Calculations on a surface Hf atom (bonded to 5 O, and to O and Cl of the adsorbate; 3.0 Å below the adsorbate-free surface's top heavy atom) beside reacted SOCl2 (split into ClO2S (with O from the slab, on Hf) and Cl (on Hf)) on am-HfO2 with a surface OH concentration of 6.7 per nm² (0.84 nm⁻² coverage) with r2SCAN on r2SCAN+rVV10 geometries (remark: one small patch, and a learned potential made the glass; other products may be lower) yield a Bader charge of Hf (ground state) of 2.66 e and a Bader charge of Hf (with the core hole, counting its charge) of 2.78 e.